Q: What does PET-OMat-S (machine-learned potential) give for GeSb2S2Te2 (space group I-4m2)?
A: The enthalpy of formation is 0.0 eV atom⁻¹.